Simulation summary

r²SCAN predicts that the (001) facet of HfTiSi (P4/nmm, no. 129) (14.5 Å thick) has a near-Fermi-level density of states (DOS, window half-width ≈ 0.2 eV) of 0.666 states/eV per atom.

PBEsol gives K2InTiCl6 (R-3, no. 148) a bulk elastic modulus of 19 GPa.

MS-PBEl gives the Pd_Pt defect in Ru2PtCuAl2 (P4/mmm, no. 123) (sublattice concentration 1/4) a substitutional energy of 0.16 eV.

HISS predicts that the Ga_In defect in ScPtIn2 (Cmcm, no. 63) (sublattice concentration 1/16) has a near-Fermi-level density of states (DOS, window half-width ≈ 0.4 eV) of 0.305 states/eV per atom.

N12 predicts that Zn substituting for Pd in CoPdNi2 (P-6m2) (1 in 9) (remark: doubtful) has a M_tot per cell of 27.68 Bohr magnetons.

r²SCAN gives Hf4Ti2SiGe3 (Amm2, no. 38) a formation energy per atom of -0.77 eV atom⁻¹.

r2SCAN+D3(BJ)-ATM+SOC gives Sb substituting for Si in LaIrSiN (P4/nmm) (1 in 8) a near-Fermi-level density of states (DOS, window half-width ≈ 0.4 eV) of 0.296 states/eV per atom.

B1WC gives the N_i^0 defect in Sc2InAl3N6 (P-3m1, no. 164) (48-atom supercell) a theoretical max. energy gap near EF of 1.305 eV, a theoretical HOMO-LUMO energy gap ΔEHL of 0.000 eV, a M_tot per cell of 1 Bohr magnetons and a maximum local spin moment of 0.229 Bohr magnetons.

r²SCAN predicts that K2YO6I (Fm-3m, no. 225) has a CBM effective mass of 0.55 mₑ.

PBEsol predicts that the (001) facet of SrY2F8 (C2, no. 5) (5.1 Å thick) has an ionization potential of 8.25 eV.

PBEsol predicts that the Al_Pt defect (6-fold site) in SrPt4B (P6/mmm, no. 191) (sublattice concentration 1/24) has a near-Fermi-level density of states (DOS, window half-width ≈ 0.4 eV) of 0.392 states/eV per atom.

rev-vdW-DF2 predicts that Cd3Zn2Te5 (I-4m2) has a CBM effective mass of 0.06 mₑ.